Calculated properties

[rev-vdW-DF2] orthorhombic YSeCl (Pmmn) (remark: doubtful): m_e* = 0.66 m₀
[PBEsol] monoclinic GaLuO₃ (P2/m): m_e* = 0.44 m₀
[mBJ] Lu4Si3GeO14 (R-3m): m_e* = 0.50 m₀
[SG4] C6H14N4O6 (P21/c), +1.5% biaxial strain in the (100) plane (remark: doubtful): m_e* = 8.08 m₀